DFT results

AlN in the flat-layer P6_3/mmc-type hexagonal structure (planarity imposed), with Mg on 37.5% and W on 12.5% of cation sites, fully relaxed, single Al₂₄Mg₁₈W₆N₄₈ SQS / r²SCAN+rVV10 / unit-cell volume per cation site: 21.65 Å³ / c/a ratio: 1.248 / net cell spin moment with initial moments aligned parallel: 1 μB